First-principles data

FeKO4Si (space group Cc) by r2SCAN+U → density 2.91 g/cm³, energy above competing phases -13 meV/atom
N3Sr2Ta (space group C2/c) by HSE06 hybrid DFT → calculated least direct gap 3.54 eV, calculated band gap with spin-orbit coupling 3.50 eV
LaAlGeTe (space group P-3m1) by r2SCAN+rVV10 → formation energy -0.86 eV/atom
magnesite (magnesium carbonate) by r2SCAN+rVV10 → formation energy -2.26 eV/atom; vs experiment: formation enthalpy = -1095.8 kJ/mol, or -2.2714 eV/atom (298 K)
O12Pb4TiZr (space group Cmmm) by r2SCAN+rVV10 → formation energy -1.83 eV/atom
La3GeTe2 (space group P-3m1), (01-14) surface by RPBE → adsorption energy of H by RPBE -0.03 eV
In20Sn3N24 (space group P31m) by r2SCAN meta-GGA → bulk modulus 125 GPa
GeOsRe3V3 (space group R-3m) by r2SCAN meta-GGA → formation energy -0.25 eV/atom
SrCa2O3 (space group I4/mmm), (110) surface by r2SCAN meta-GGA → surface energy 0.64 J/m2
LiCa7Fe8Te8O48 (space group P1), element: Fe by PBEsol+U+V (U and V by linear response) → largest moment of an atom by PBEsol+U+V 3.40 μB
chalcopyrite InGaP2 (space group I-42d) by r2SCAN+rVV10, for its lowest face → surface energy 0.93 J/m², ionisation energy of the face 5.49 eV
CoKO (space group I4/mmm) by r2SCAN meta-GGA → calculated least direct gap 1.02 eV
BiKMg2Te (space group Pnma) by HSE06+D3 → calculated least direct gap 1.24 eV, calculated band gap with spin-orbit coupling 0.98 eV, density 4.47 g/cm³, energy above competing phases 71 meV/atom
AsLiS4Zn (space group I-4) by r2SCANh → calculated least direct gap 3.34 eV, calculated band gap with spin-orbit coupling 3.05 eV, density 2.93 g/cm³, energy above competing phases 38 meV/atom
Li10Zn21Ga6TeO38 (space group P3) by r2SCAN meta-GGA → shear modulus 42 GPa, Young's modulus 112 GPa
Ga2LiNZr3 (space group Fd-3m) by r2SCAN meta-GGA (remark: the magnetic order is undecided) → largest atomic moment 0.05 μB, magnetisation 0.05 T, size of the spin polarisation at Fermi level 16 %, lead of parallel spins over the best other order 1 meV per magnetic atom